HSE06 on r2SCAN+rVV10 geometries gives polar o-ZrO2 with 6.25% of the cations replaced by Gd and 1.56% of the O sites left vacant as compensation ((111) growth plane, +1% biaxial strain, disorder represented by a single quasi-random Zr30Gd2O63 supercell) (remark: not checked against measurements; 4f levels left out) a calculated band gap (counting any defect levels) of 5.05 eV. DFT-PBEsol predicts that the antipolar Pbca phase of HfO2 (film constrained in plane to the (001) net of the polar phase, biaxially strained by +3%, in its own energetically favored orientation) (remark: not checked against measurements) has a calculated band gap of 4.09 eV. r2SCAN+rVV10 gives Ga-doped, O-deficient tetragonal ZrO2 (P42/nmc) with Ga on 6.25% of cation sites and compensating vacancies on 1.56% of O sites (on a (111) polar-phase template at -1% epitaxial strain, in its own energetically favored orientation, one Zr30Ga2O63 quasirandom configuration) (remark: not checked against measurements) a calculated band gap (counting any defect levels) of 4.34 eV. HSE06 on r2SCAN+rVV10 geometries gives non-polar orthorhombic (Pbcn) HfO2 with Ti on 25% of the cation sites (stress-free, one quasi-random Hf24Ti8O64 cell) (remark: not checked against measurements) a calculated band gap (counting any defect levels) of 4.86 eV.